Calculated properties

We ran r²SCAN on Cd3Mg4O7 (space group No. 139) and found that its lowest zone-centre optic mode frequency (negative when imaginary) is 66.02 cm-1, its directionally averaged lattice thermal conductivity κ_L at 300 K is 4.976 W/(m K), its basal-plane (⊥ c) lattice thermal conductivity at T = 300 K is 5.680 W/(m K) and its average lattice thermal conductivity of the isotopically pure crystal at 300 K is 5.016 W/(m K).
We ran GGA-PBEsol on Ni2ZrSi2 (space group No. 139) and found that its intrinsic resistivity at 300 K is 12.3 μΩ-cm.
We ran r²SCAN on GaZnY (space group No. 186) (under an applied pressure of 12 GPa) and found that its a-axis lattice constant is 4.242 angstrom, its unit-cell parameter c is 6.827 angstrom, its ρ is 6.992 g/cm^3, its average nearest-neighbor distance is 2.612 angstrom, its shortest Y nearest-neighbour distance is 2.849 angstrom and its longest Y–neighbour distance in the first coordination sphere is 3.413 angstrom.
We ran WC on ordered Mg0.5Zn0.5Lu (space group No. 225) and found that its DOS within ~0.2 eV of E_F is 0.928 states/eV per atom and its Fermi velocity averaged over the Fermi surface is 3.015 10⁵ m/s.
When Ga2Al3Sb2As3 (space group No. 8) (-1% isotropic strain within the (001) plane) is calculated with PET-OMAD-S (machine-learned potential), the lowest zone-centre optic mode frequency (negative when imaginary) is 51.14 cm-1.
When CaBa2SiO5 (space group No. 111) is calculated with TM, the formation energy from the elements is -2.92 eV/atom.
We ran GGA-PBEsol on La2NiZn (space group Amm2) (at 3 GPa) and found that its a-axis lattice constant is 4.366 angstrom, its length of lattice vector b is 3.849 angstrom, its unit-cell parameter c is 10.74 angstrom, its ρ is 7.392 g/cm^3, its average nearest-neighbor distance is 2.725 angstrom and its shortest Ni nearest-neighbour distance is 2.523 angstrom.
When TaAl2AsO8 (space group No. 65) is calculated with RPA@r²SCAN, the formation energy from the elements is -2.67 eV/atom.
We ran HSE on ScTi3N4 (space group Pm-3m) (on the lattice of ScHf3N4) and found that its DOS within ~0.2 eV of E_F is 0.358 states/eV per atom.
We ran MS-PBEl on Pt2Zr2S2Te3Se3 (space group No. 8) (remark: doubtful: it includes the strain energy of another functional's geometry) and found that its formation energy from the elements is -0.71 eV/atom.
When Rb2VCl3F (space group Immm) (+2.4% uniaxial strain along [001]) is calculated with HSE (remark: not the ground state), the maximum local spin moment is 2.434 μ_B, the strain energy E_s is 1.667 meV/atom and the longitudinal stress in uniaxial tension (+) or compression (−) is 0.800 GPa.
When Ga4InAlPAs5 (space group No. 25) is calculated with r²SCAN+rVV10 (remark: doubtful: it includes the strain energy of another functional's geometry), the enthalpy of mixing ΔH_mix from the Pmm2 end members In2Ga4PAs5 and Al2Ga4PAs5 is 6.098 meV/atom.
We ran HISS on GaYO2Se (space group No. 99) and found that its calculated E_gap is 2.73 eV.
When CrRbS2 (space group No. 160) is calculated with HSE12, the calculated E_gap is 2.82 eV.
When GaPtSi (space group No. 216) is calculated with PET-MAD-S 1.6 (machine-learned potential) (remark: without LO-TO splitting), the maximum zone-center phonon frequency (no LO-TO splitting) is 226 cm-1.
When MgSr2Ba (space group No. 225) is calculated with r²SCAN, the volume per atom is 44.8 Å3/atom.
When Al3Ru4Ti (space group No. 123) is calculated with r²SCAN, the formation energy from the elements is -0.80 eV/atom.
We ran LDA+U on FePdOTe (space group No. 129) and found that its DOS within ~0.2 eV of E_F is 0.467 states/eV per atom, its spin polarization near E_F is -1.54 % and its maximum local spin moment is 3.720 μ_B.
When Zn2HgMgTe4 (space group No. 156) (-2% isotropic strain within the (0001) plane) is calculated with GGA-PBEsol, the lowest zone-centre optic mode frequency (negative when imaginary) is 22.63 cm-1.
When HfWCS (space group P-6m2) is calculated with PET-MAD-S 1.6 (machine-learned potential), the lowest zone-centre optic mode frequency (negative when imaginary) is 62.09 cm-1.
When Al2MgSe4 (space group No. 111) is calculated with r²SCAN, the volume per atom is 25.3 Å3/atom.
We ran LDA on AgK2OI (space group No. 123) and found that its calculated E_gap is 0.75 eV.
We ran MN15 on Ba4SrO5 (space group I4/m) (+2.25% shear strain between [110] and [001]) and found that its calculated E_gap is 4.95 eV.
We ran GGA-PBEsol on K3Rb3OTe2 (space group No. 42) and found that its lowest zone-centre optic mode frequency (negative when imaginary) is 24.87 cm-1, its mean clamped-ion dielectric constant is 4.371 and its orientationally averaged refractive index in the long-wavelength limit is 2.091.
When orthorhombic tridymite (silicon dioxide) (space group No. 20) is calculated with HSE, the calculated E_gap is 7.40 eV. Experimentally, SiO2 (hexagonal, P3121) has a band gap of 8.9 eV (direct).
When MgTa3 (space group No. 123) is calculated with HSE, the volume per atom is 18.7 Å3/atom.
We ran PBEsol+DMFT on RuMnYSi2 (space group No. 119) and found that its largest lasting magnetic moment of any d shell in the paramagnetic regime is 2.607 μ_B and its maximum short-time (τ = 0) d-shell moment is 2.984 μ_B.
When Au2AgGa2 (space group P-3m1) is calculated with AM05, the lowest zone-centre optic mode frequency (negative when imaginary) is 58.83 cm-1.
When InGa2Al3Sb6 (space group P3m1) (+2% biaxial strain in the (11-20) plane) is calculated with PET-MAD-S 1.6+D3(BJ) (machine-learned potential) (remark: without LO-TO splitting), the maximum zone-center phonon frequency (no LO-TO splitting) is 315 cm-1.
We ran r²SCAN on HgBiP (space group P3m1) and found that its volume per atom is 27.6 Å3/atom.
We ran HSE on VMo3Ta2C3 (space group No. 156) and found that its volume per atom is 12.5 Å3/atom.
When Al4In2AsPSb4 (space group No. 8) is calculated with LAK (remark: doubtful: the gap is so narrow that the bands may be inverted), the electron effective mass is 0.15 m0.